Within WC, Sr2RuZnO6 [I4/m] is found to have a net spin moment of 0.20 μB/atom.

Within N12, Ir3Fe [Cmcm] (-1% biaxial strain in the (001) plane) is found to have a net spin moment of 0.00 μB/atom.